Computed values

According to DFT-LDA, Mn at the (114)[1-10] Σ9 STGB of fcc Rh (substitutional (Rh replaced), solute loading 3.26 atoms per nm²) has a m_Mn, magnetic moment of the Mn solute of 3.42 μB.
According to binary-encounter-Bethe (BEB) theory on G0W0 levels//ωB97X-D3(BJ), gaseous Ru(C2H4)(CO) (name: carbonyl(ethylene)ruthenium) (remark: not checked against measurements; a ground state's spin is unsure) has a total electron-impact ionization cross section Q$_{ion}$(50 eV) of 16.3 Å², a total electron-impact ionization cross section Q$_{ion}$(70 eV) of 17.1 Å², a total electron-impact ionization cross section Q$_{ion}$(100 eV) of 16.6 Å², a total electron-impact ionization cross section Q$_{ion}$(200 eV) of 13.3 Å², a total electron-impact ionization cross section Q$_{ion}$(500 eV) of 7.89 Å² and a total electron-impact ionization cross section Q$_{ion}$(1000 eV) of 4.80 Å².
According to HSE06 on r²SCAN+rVV10 geometries, polar orthorhombic (Pca21) ZrO2 with Nd on 6.25% of the cation sites and compensating vacancies on 1.56% of the O sites ((001) film at +2% biaxial strain, one quasi-random Zr30Nd2O63 cell, uniform polarization reversal with oxygen crossing the cation planes, through Pbcm) (remark: not checked against measurements) has an energy barrier for polarization reversal of 173.4 meV per formula unit.
At the r²SCAN+rVV10 level, the etch step (*Si)2(*SiBr)SiBr + F2(g) → (*Si)2SiBrF + *SiBrF (F2 breaking the Si-Si dimer bond) on Si(100)-(2×1), with one Br on each dimer atom (1.18 nm² cell) (remark: not checked against measurements) shows an adsorption energy of the pre-reaction complex (negative if exothermic) of -0.18 eV, a reaction energy from separated reactants to product of -6.42 eV and a product energy relative to the separated reactants at the best site found of -6.50 eV.